| compound | space group | system | theory | remark | result |
|---|---|---|---|---|---|
| CaMg3Ge8O20 | Pm | - | GGA-PBEsol | - | calculated min. direct gap 2.825 eV |
| AuAl$_{3}$In$_{2}$Se$_{8}$ | P$\bar{4}$, tetragonal | - | HSE12 | - | calculated min. direct gap 1.988 eV; optical transition energy (median) 6.468 eV |
| Ge$_{2}$Sn$_{3}$ZnO$_{6}$ | P4mm, tetragonal | at 2 GPa | r²SCAN | - | calculated min. direct gap 1.338 eV |
| ordered In$_{0.5}$Al$_{0.5}$Se | I$\bar{4}$2d, tetragonal | at 0.5 GPa | HSE | - | calculated min. direct gap 2.292 eV; hole conductivity effective mass (directional harmonic mean) 0.446 m_e |
| CaS2 | Pna21 | - | HSE06+D3(BJ) | - | calculated min. direct gap 3.234 eV |
| C$_{18}$H$_{10}$Br$_{2}$N$_{2}$O$_{4}$ | P2$_{1}$/c, monoclinic | at 1 GPa | HSE06+D3(BJ) | - | calculated min. direct gap 2.297 eV |
| Ag$_{3}$GeF$_{7}$ | R3m, rhombohedral | +3% uniaxial strain along [11-20], other dimensions held | HSE | - | calculated min. direct gap 2.719 eV |
| C2H6Cl5TaTe | Cmc21 | at 3 GPa | HSE06+D3(BJ) | - | calculated min. direct gap 2.537 eV; hole conductivity effective mass (directional harmonic mean) 1.245 m_e |
| In$_{2}$Al$_{4}$P$_{3}$Sb$_{3}$ | P3m1, trigonal | - | revPBE0 | - | calculated min. direct gap 1.040 eV |
| Ge$_{2}$Sb$_{2}$Se$_{5}$ | Cm, monoclinic | - | LDA | doubtful: the gap is so narrow that the bands may be crossed or inverted | calculated min. direct gap 0.199 eV |
| HfSnSe$_{4}$ | P$\bar{3}$m1, trigonal | +2% biaxial strain in the (0001) plane, other dimensions held | GW (G₀W₀@PBE) | - | calculated min. direct gap 1.669 eV |
| CaMg$_{5}$Se$_{6}$ | C2/m, monoclinic | +0.8% biaxial strain in the (100) plane | HSE | - | calculated min. direct gap 3.272 eV; hole conductivity effective mass (directional harmonic mean) 0.405 m_e; E$_{strain}$ 1.094 meV/atom; mean biaxial stress (tension positive) 1.032 GPa |